Simulation summary

Task: estimate the r2SCAN result for a Ga atom (bonded to 4 O; 3.04 Å from the defect) at an O vacancy (charge +2; the missing O was bonded to 1 In, 1 Ga and 1 Zn; nearest metals Zn at 2.2 Å, Ga at 3.0 Å, Zn at 3.4 Å, In at 3.4 Å and Zn at 3.4 Å) in underdense amorphous InGaZnO4 of density 5.24 g/cm³ (remark: such values missed their lab check; a learned potential made the glass; the structure isn't a minimum in HSE06; includes a lasting rearrangement of the glass).
Answer: ⁷¹Ga C_Q 23.7 MHz and η (EFG) 0.64